Calculated properties

| Compound | Space group | System | Functional | Remark | Result |
|---|---|---|---|---|---|
| alpha-quartz SiO2 | P3221 | interstitial Fe, net spin 4 μB at charge 0 and 3 μB at charge -1 | DD-r2SCAN | one vibration describes it poorly; such values missed their lab check | Huang Rhys factor (charge 0, from the geometry of charge -1) 48; effective phonon energy (charge 0, along the 0/-1 configuration coordinate) 24 meV; Huang Rhys factor (charge -1, from the geometry of charge 0) 34; effective phonon energy (charge -1, along the 0/-1 configuration coordinate) 26 meV; emission width at 0 K (hole capture at charge -1) 0.52 eV |
| gas-phase reaction [BH2F]2 → 2 BH2F | - | - | CCSD(T)//PBE0-D3(BJ) | not checked against measurements | dissociation enthalpy at 298 K 54.8 kJ/mol |
| aqueous cleavage of the Si-H bond of Si-H on the dimer of a nine-atom cage cut from Si(100) and capped with H (a cluster model of silicon) by F⁻ | - | with 3 extra explicit water molecules and 1 M etchant, via an associative route | ωB97M-V/SMD//B3LYP-D4 | this method missed its lab check | Gibbs energy of the reactant complex relative to the separated reactants (25 °C) 30.8 kJ/mol; Gibbs energy of the first transition state relative to the separated reactants (Si-O forms and 2 H transfers, 25 °C) 104.1 kJ/mol; Gibbs energy of the first intermediate relative to the separated reactants (adduct, 25 °C) 97.2 kJ/mol; Gibbs energy of the second transition state relative to the separated reactants (Si-F forms, Si-O breaks and 3 H transfers, 25 °C) 146.6 kJ/mol; Gibbs energy of the second intermediate relative to the separated reactants (adduct, 25 °C) 47.9 kJ/mol; Gibbs energy of the third transition state relative to the separated reactants (Si-H breaks and H transfer, 25 °C) 138.2 kJ/mol |
| monoclinic ZrO$_2$, space group P21/c, doped with antimony (6.25% of cation sites) and containing 1.56% compensating oxygen vacancies | - | fully relaxed, single Zr$_{30}$Sb$_2$O$_{63}$ SQS | r²SCAN | not checked against measurements | shortest edge of the pseudocubic cell 5.165 Å; middle edge of the pseudocubic cell 5.250 Å; longest edge of the pseudocubic cell 5.342 Å |
| low-density amorphous InGaZnO$_4$ (5.24 g/cm³) | - | O atom (neighbours Zn at 1.97 Å (which has 4 O), In at 2.07 Å (5 O), In at 2.21 Å (6 O); 2.57 Å from the defect) at interstitial H (charge 0; as H on metal; nearest metals Zn at 1.7 Å, Zn at 1.8 Å, In at 3.0 Å, Zn at 3.1 Å and Ga at 3.5 Å) | HSE06 on r2SCAN geometries | a learned potential made the glass; the structure isn't a minimum in HSE06; this form is never the stable one in HSE06 | isotropic ¹⁷O hyperfine coupling -20.7 MHz; principal ¹⁷O hyperfine value (smallest in size) -8.9 MHz; principal ¹⁷O hyperfine value (middle in size) -9.3 MHz; principal ¹⁷O hyperfine value (largest in size) -43.8 MHz |
| dissociative ionization of gaseous CrH$_2$ into CrH + H⁺ + 2 e⁻ by electron impact | - | - | PBE0-D3(BJ)//ωB97X-D3(BJ) | not checked against measurements | thermochemical threshold energy at 0 K 15.59 eV |
| clean (0001)-oriented α-Al$_2$O$_3$ surface | - | N atom (in C4H12NSi; bonded to 2 C and Si, and to Al of the surface) of reacted SiMe2(NMe2)2 (split into C4H12NSi (on Al and O) and C2H6N (on Al)), 0.73 nm⁻² coverage | r2SCAN ΔSCF on r2SCAN+rVV10 geometries | not checked against measurements; other products may be lower | core-level N 1s binding-energy shift (relative to N bonded to 2 C and Si in gaseous SiMe2(NMe2)2) 0.98 eV; initial-state part of the N 1s shift (relative to N bonded to 2 C and Si in gaseous SiMe2(NMe2)2) 1.94 eV; final-state (screening) part of the N 1s shift (relative to N bonded to 2 C and Si in gaseous SiMe2(NMe2)2) -0.96 eV |
| Si-terminated TiSi(210) slab with SiBr$_3$I adsorbed (bulk axes b < c < a) | - | - | rev-vdW-DF2 | some starts fell apart, so it may be short-lived | shortest bond from adsorbate I to surface Ti 2.86 Å; longest Br-Si bond length within the adsorbate 2.24 Å; Si-I bond length within the adsorbate 2.54 Å |
| gaseous La(SiH3)3 | - | name: tris(silyl)lanthanum | ωB97M-V without VV10//ωB97X-D3(BJ) | - | dipole moment 2.42 D |
| amorphous Si3N4 with 4.3 NH2 and 4.3 NH per nm², carrying the product of N-H* + Ru(C6H6)(chd) → N-Ru(C6H6)(chd·H)* | - | H2 adsorbed, 1.16 nm² supercell | rev-vdW-DF2//r2SCAN+rVV10 | not checked against measurements; one patch of a glass that a learned potential made; the precursor's own reaction is doubtful; the slab has a lower form | molecular adsorption energy (negative if bound) -0.14 eV |
| gas-phase abstraction Ru(CH2CHCHCH2)(PhEt) + H → Ru(cyclo[C(CHCH3)CHCHCHCHCH])(CH2CHCHCH2) + H2 | - | PhEt: ethylbenzene | ωB97M-V//ωB97X-D3(BJ) | this method missed its lab check on activation energies | activation enthalpy at 298 K (from separated reactants, doublet path) 21.0 kJ/mol |
| perovskite compound BaZrO$_3$ | - | (110) film at +2% biaxial strain, space group Ibam | DD-PBE0 on r2SCAN+rVV10 geometries | not checked against measurements | calculated band gap 4.83 eV |
| C + Hf system (two neutral atoms in free space) | - | lowest state identified, atoms colliding head-on, vs. initial relative kinetic energy | scalar-relativistic PBE0 | not checked against measurements; lacks spin-orbit coupling, which matters here | distance of closest approach (at 1 eV) 1.379 Å; distance of closest approach (at 3 eV) 1.328 Å; distance of closest approach (at 10 eV) 1.210 Å; distance of closest approach (at 30 eV) 1.045 Å; distance of closest approach (at 100 eV) 0.833 Å |
| reaction Ru(tmm)(CO)3* → Ru(CH2C(CH)CH2)(CO)3* + H* on Ru/Si-terminated CsCl-type RuSi(110) | - | tmm: trimethylenemethane | RPBE//rev-vdW-DF2 | the barrier may be too low, as DFT didn't follow the whole path; the reactant is unbound in this method, so this means little | activation barrier from the adsorbed reactant 1.24 eV |
| gas-phase reaction Ti(OMe)3(OiPr) → Ti(OH)(OMe)3 + propene | - | - | r2SCAN-D4//PBE0-D3(BJ) | not checked against measurements | activation enthalpy at 298 K (one step) 229.1 kJ/mol |
| antipolar orthorhombic (Pbca) HfO2 with Si on 6.25% of the cation sites | - | clamped to the polar phase's (111) plane at +2% biaxial strain, in its own lowest orientation, one quasi-random Hf30Si2O64 cell | LDA | not checked against measurements; the polar phase is strongly distorted | energy relative to the polar Pca21 film 32.2 meV per formula unit |